First-principles data

1. orthorhombic intermetallic FeIr₂Rh (Pmm2, No. 25), neutral vacant iridium site (Vac_{Ir}) (next to 4 Fe, 6 Ir and 2 Rh), 32 atoms per supercell: BEEF-vdW (remark: not the ground state) DOS within ~0.4 eV of EF 1.162 states/eV per atom, spin polarization around the Fermi energy -5.39 %, total magnetic moment per cell 21.19 μB, maximum site-projected spin moment 2.686 μB
2. trigonal hafnium zirconium titanium nitride (HfZrTi₄N₆) (P3m1, No. 156), oxygen at the nitrogen position (O_{N}) (site 2 of 6), site fraction 1/24: HSE06 DOS within ~0.4 eV of EF 0.309 states/eV per atom
3. triclinic intermetallic Au₅Al₂ (P1̄, No. 2): vdW-DF DOS within ~0.4 eV of EF 0.276 states/eV per atom
4. UMo6S8 (R-3), Cl substituting for S (3-fold site), 6.25% Cl: r2SCAN DOS within ~0.4 eV of EF 0.360 states/eV per atom, spin polarization around the Fermi energy 64.04 %, total magnetic moment per cell 5.006 μB, maximum site-projected spin moment 2.570 μB